Cr₄RhIr₇ [P-1] was studied in r²SCAN, where its average volume per atom equals 13.8 Å^3/atom. Within r²SCAN, Pt6AlGe [P4/mmm] is found to have an average volume per atom of 14.9 Å^3/atom. Within r²SCAN, Co2Rh4Pt3 [C2/m] is found to have an average volume per atom of 13.8 Å^3/atom. Ra₂CoNbO₆ [I4/mmm] was studied in r2SCAN+U, where its average volume per atom equals 14.0 Å^3/atom. Lu₅Ir₃ [P6₃/mcm] was studied in r²SCAN, where its average volume per atom equals 21.6 Å^3/atom. BaSn2VF8 [P-1] was studied in r2SCAN+U, where its average volume per atom equals 16.4 Å^3/atom. Within r2SCAN+rVV10, MnZrS4 [P2/m] is found to have an average volume per atom of 20.4 Å^3/atom. Within r²SCAN, Ni₅PdS₈ [F-43m] is found to have an average volume per atom of 15.5 Å^3/atom.